Computed values

orthorhombic InAl3P2As2 (space group Cmm2)
functional: PET-MAD-S 1.6 (machine-learned potential)
lattice thermal conductivity at 300 K, averaged over x, y and z: 25.95 W/m·K
average κL at 300 K (isotopically pure): 26.01 W/m·K

orthorhombic Zr2TiHfO8 (space group C222)
functional: PET-OMAD-S (machine-learned potential)
lattice thermal conductivity at 300 K, averaged over x, y and z: 5.536 W/m·K
average κL at 300 K (isotopically pure): 5.552 W/m·K